According to DFT-PBEsol, Cd1 Cs1 Er1 Te3 in Cmcm ([001] axis strained by +1.5%, remaining dimensions unchanged) has a mean nearest-neighbour distance of 3.015 Å, a shortest Cd–neighbor distance in the first coordination shell of 2.783 Å and a longest Cd bond length in the first coordination shell of 2.834 Å.

At the DFT-r2SCAN level, Ba1 Cd6 Zn1 in P4/mmm ((110) in-plane biaxial strain of +2%, no out-of-plane cell relaxation) shows a mean nearest-neighbour distance of 2.948 Å, a shortest Zn–neighbor distance in the first coordination shell of 2.818 Å and a longest Zn bond length in the first coordination shell of 2.818 Å.